Simulation summary

At the HSE06 hybrid DFT level, an ultrathin sheet of Sn₄Se₃S₅ [Cm] (1L nanosheet) (remark: doubtful) shows an electron affinity of 5.13 eV.
According to vdW-DF, the (110) surface of MnNi4 [I4/mmm] (3.4 Å film) (remark: doubtful: it includes the strain energy of another functional's geometry) has a surface energy of 2.42 J/m2.